Calculated properties

- NbWSSe3 (space group P3m1), -3% biaxial strain in the (0001) plane: PBE+D3(BJ) volume 18.9 Å³/atom